DFT results

MgO4PtZn in Imma, No. 74 was studied in DFT (r2SCAN), where its E_coh with spin-orbit coupling equals 4.47 eV/atom.
Within DFT (r2SCAN), Li4N3Ta in Ibca, No. 73 is found to have an E_coh with spin-orbit coupling of 4.58 eV/atom.
IrO6Sc3 in R-3, No. 148 was studied in DFT (r2SCAN), where its E_coh with spin-orbit coupling equals 6.59 eV/atom.
Within DFT (r2SCAN), MgN4WZn2 in I-42m, No. 121 is found to have an E_coh with spin-orbit coupling of 4.55 eV/atom.
CaN4Ta2 in Cmcm, No. 63 was studied in DFT (r2SCAN), where its E_coh with spin-orbit coupling equals 6.57 eV/atom.
Within DFT (r2SCAN), orthorhombic perovskite CaHfS3 is found to have an E_coh with spin-orbit coupling of 5.42 eV/atom.
Within DFT (r2SCAN), CaH6IrNa in F-43m, No. 216 is found to have an E_coh with spin-orbit coupling of 3.26 eV/atom.
2H-S2W was studied in r2SCAN+rVV10, where its E_coh with spin-orbit coupling equals 5.60 eV/atom. Measurements on it find a cohesive energy of 5.71 eV per atom (heats of formation).